Calculated properties

chalcopyrite MgSnAs2 (I-42d), bands: hse06, direction: fastest, kelvin: 600, field: 100, length: 50, alpha: 0.68; ensemble Monte Carlo (on r²SCAN's valleys corrected by HSE06, with an input set by hand) (remark: with an input chosen by hand); mean velocity of electrons over their first 50 nm at 100 kV/cm and 600 K: 3.90 10⁷ cm/s; electron mobility along the field by Monte Carlo at 600 K: 1800 cm²/(V s)